With r²SCAN+rVV10, we obtain for a single NO molecule on free-standing graphene with a 6-atom ring vacancy (remark: r2SCAN+rVV10 missed its lab check on the few such cases measured; one such state, which may not be the lowest) an energy relative to the free gas, dissociated and chemisorbed of -7.61 eV.

Calculations on one HF molecule on free-standing monolayer h-BN with a four-atom hole (one N and its three neighbours) whose 6 rim atoms each carry one H with HSE06-D3(BJ) on r²SCAN+rVV10 geometries (remark: r2SCAN+rVV10 missed its lab check on the few such cases measured; partly strain, at r2SCAN+rVV10's lattice constant) yield a potential energy at the permeation saddle point relative to infinite gas–sheet separation of 0.219 eV and an Ea for membrane permeation (from the physisorbed state) of 0.52 eV.

Calculations on one Ne atom on free-standing monolayer 1H-MoS2 with two S vacancies, one in each face and as close as they can be with rev-vdW-DF2 on r²SCAN+rVV10 geometries (remark: r2SCAN+rVV10 missed its lab check on the few such cases measured; bonds of the sheet break open; partly strain, at r2SCAN+rVV10's lattice constant) yield a potential energy at the permeation saddle point relative to infinite gas–sheet separation of 6.68 eV.